| formula | case | method | remark | result |
|---|---|---|---|---|
| clean (0001) surface of ruthenium | reaction HfI4 → HfI3* + I*, 1.01 nm² cell | rev-vdW-DF2//r²SCAN+rVV10 | not checked against measurements; other bonds change too | reaction energy (from the separated reactants to the adsorbed products, with the surface annealed) -5.07 eV |
| step with initial state cyclo[CCCCHCHCH]* and final state CCHCHCHCC* on Mo (321) | - | r²SCAN+rVV10//rev-vdW-DF2 | not checked against measurements | reaction energy (each species adsorbed separately) -1.01 eV |